According to GGA-PBEsol, Mg3Zn3W2N8 in Pm, No. 6 has a lowest optical phonon at the zone centre (negative if imaginary) of 106.8 cm⁻¹, a mean electronic relative permittivity of 5.892 and a long-wavelength refractive index (mean over directions) of 2.427.